Calculated properties

When SrSi2 (strontium disilicide) (space group P-3m1) is calculated with r2SCAN+rVV10, the G-modulus is 41 GPa and the tensile modulus is 100 GPa.

We ran PBEsol on MgZn3 (space group Pm-3m) and found that its G-modulus is 25 GPa and its tensile modulus is 67 GPa.

When Ag4Mn3O8 (space group P41212) is calculated with r2SCAN+U, the G-modulus is 43 GPa and the tensile modulus is 116 GPa.

When CaHf3N4 (space group Pm-3m) is calculated with r2SCAN, the G-modulus is 179 GPa and the tensile modulus is 432 GPa.

We ran r2SCAN on BaAu12 (space group Fm-3c) and found that its G-modulus is 22 GPa and its tensile modulus is 62 GPa.

We ran PBEsol on LiSr2AlSi2 (space group Ibam) and found that its G-modulus is 33 GPa and its tensile modulus is 79 GPa.

We ran r2SCAN on Ge4O7F (space group Imm2) and found that its G-modulus is 99 GPa and its tensile modulus is 254 GPa.

When La3BiO7 (space group Cmcm) is calculated with r2SCAN, the G-modulus is 65 GPa and the tensile modulus is 167 GPa.

When KSbS2 (space group C2/c) is calculated with r2SCAN, the G-modulus is 9.3 GPa and the tensile modulus is 23.9 GPa.

We ran r2SCAN on CaSc2Hf3Pt4Sn3Bi2Te (space group P-4m2) and found that its G-modulus is 42 GPa and its tensile modulus is 110 GPa.

We ran r2SCAN on In3AlS6 (space group R3) and found that its G-modulus is 33 GPa and its tensile modulus is 87 GPa.

We ran r2SCAN on zinc-blende SnSi and found that its G-modulus is 42 GPa and its tensile modulus is 103 GPa.